Crystal  Symmetry  Case  Method  Remark  Result
monoclinic NiK2F2Br2  #12  -  r2SCAN+rVV10  -  heat of formation -2.16 eV/atom
triclinic Sn3Ga3Au2CuZr3  #2  -  r2SCAN  -  atomic volume 18.8 Å³ per atom
cubic Li9NSe3  #221  on the lattice of Li9NS3  PET-OMat-S (machine-learned potential)  -  lowest Γ-point phonon frequency excluding acoustic modes (imaginary reported as negative) 137.2 1/cm
rhombohedral Au3Mg3Ge  #166  -  HSE06  -  lowest Γ-point phonon frequency excluding acoustic modes (imaginary reported as negative) -28.64 1/cm
cubic Sc4Sb3Se  #221  -  PBEsol  -  density of states within about 0.2 eV of the Fermi energy 0.300 states/eV per atom; G_Hill 41.97 GPa; isotropic Young's modulus in the Voigt–Reuss–Hill (VRH) scheme 106.2 GPa; C11 176.5 GPa; C12 24.89 GPa; C44 27.62 GPa
rhombohedral AlGaB3N5  #160  +1.5% biaxial strain in the (0001) plane  PBEsol  -  calculated min. direct gap 3.536 eV
rhombohedral magnesium cyanamide (MgCN2)  #166  +2% biaxial strain in the (0001) plane, other dimensions held  PBEsol  -  E_strained − E_unstrained 4.724 meV per atom; mean in-plane stress (negative in compression) 3.572 GPa
trigonal PtSn2S4Se2  #156  -  HSE06+D3(BJ)  -  atomic volume 21.1 Å³ per atom
YAu2Si2  I4/mmm  +6.75% shear strain between [110] and [001]  LDA  -  lowest Γ-point phonon frequency excluding acoustic modes (imaginary reported as negative) 59.43 1/cm
tetragonal Zn4CaSi3  #123  -  PET-OMat-S (machine-learned potential)  -  lowest Γ-point phonon frequency excluding acoustic modes (imaginary reported as negative) 42.80 1/cm
triclinic potassium tribromide (KBr3)  #2  -  HSE06  -  heat of formation -1.01 eV/atom
rhombohedral Zn3RuLa2  #166  -  LDA  -  atomic volume 18.4 Å³ per atom
tetragonal Mg2Na2SbAs  #99  1 + 1 superlattice  PBEsol  -  heat of formation -0.55 eV/atom
tetragonal Fr2PI5  #107  -  PBEsol  -  bulk elastic modulus 9 GPa
WPd3  I4/mmm  at 5 GPa  PBEsol  without LO-TO splitting  highest-frequency Γ mode without LO–TO splitting 239 1/cm
tetragonal Mg2La4SrBaO10  #97  -  TASK  -  electron band mass 1.01 mₑ
tetragonal Mo5ZrGe2  #115  -  PBEsol  -  lowest Γ-point phonon frequency excluding acoustic modes (imaginary reported as negative) 137.2 1/cm; ρab (phonon-limited, 300 K) 25.22 μΩ-cm; phonon-limited electrical resistivity ρc at 300 K 33.54 μΩ-cm; λ 0.463; mean free path le of conduction electrons at 300 K 5.011 nm
triclinic NaGe2H3O5  #1  -  r2SCAN  -  heat of formation -1.25 eV/atom
hexagonal CuRbS  #194  -  LDA  without LO-TO splitting  highest-frequency Γ mode without LO–TO splitting 269 1/cm
Zr5Co4Cu  P4/mmm  -  PBEsol  -  C33 221.2 GPa; C44 33.91 GPa; Poisson's ratio (Voigt–Reuss–Hill average) 0.389; longitudinal sound velocity vl (polycrystalline) 5.111 km/s; transverse elastic wave velocity in the polycrystal 2.179 km/s; elastic-constant Debye temperature TD 293.0 K
orthorhombic PtV5  #65  -  PBEsol  -  lowest Γ-point phonon frequency excluding acoustic modes (imaginary reported as negative) 136.8 1/cm
MgHg5ZnTe7  R3m  -  HSE06  -  calculated min. direct gap 0.403 eV
stannite-type SnHgCu2Te4  -  +2.25% shear strain between [110] and [001]  PBEsol  -  calculated band gap 0.00 eV
cubic InFe2Nb  #225  -  PBEsol  -  bulk elastic modulus 213 GPa